| Compound | Symmetry | System | Theory | Remark | Result |
|---|---|---|---|---|---|
| orthorhombic V₅Au | Cmmm | (100) surface plane, film thickness 6.5 Å | GGA-PBEsol | - | density of states within about 0.2 eV of the Fermi level 1.411 states/eV per atom |
| orthorhombic Pu₂Pt | Pnma | - | MACE-MPA-0 (machine-learned potential) | - | bulk modulus 73 GPa |
| Mn2HfSnO6 | R3 | Ga substituting for Mn (6-fold site), 1 in 8 | HSE06 hybrid DFT | doubtful: the moment doesn't fit the electron count, so bands are partly filled on this k-mesh | calculated widest gap near the Fermi level 3.081 eV; calculated gap between filled and empty levels 0.000 eV; net spin moment of the cell 4.25 μB; largest spin moment on one atom 4.556 μB |
| Y₆Al₂C | - | (111) thin film, ~11 Å thick, indexed on the ordered crystal's axes, outermost Al replaced by Ga | GGA-PBEsol | - | density of states within about 0.2 eV of the Fermi level 0.728 states/eV per atom |
| CoCu5Al | I4mm | (100) surface, 5.2 Å film | GGA-PBEsol | doubtful: the cells may differ in a second way, such as a distortion that only some of them made, so their differences needn't come from the stated change | net moment 0.22 μB per atom |
| monoclinic CdHg₄Se₃Te₂ | Cm | - | HSE06 hybrid DFT | - | calculated gap between filled and empty levels 0.046 eV |
| monoclinic arsenic telluride | - | Co dopant on a Te site (site 3 of 3), on 1 of 18 sublattice sites | DFT-LDA | doubtful: it includes the strain energy of another functional's geometry | substitution energy 0.91 eV |
| Sr2CuOsO6 | I4/m | (100) surface, 10.7 Å film | r2SCAN meta-GGA | - | ionization potential 4.79 eV |